interstitial H in amorphous In-La oxide (In:La = 5:1) by r²SCAN (remark: a learned potential made the glass; probably too shallow; leaves out levels buried in the valence band) => standard deviation over sites of the filled Kohn-Sham level of H (charge -1) 0.26 eV
interstitial H in amorphous In-Ge oxide (In:Ge = 5:1) by DD-PBE0 (remark: a learned potential made the glass; leaves out levels buried in the valence band) => standard deviation over sites of the filled Kohn-Sham level of H (charge -1) 0.18 eV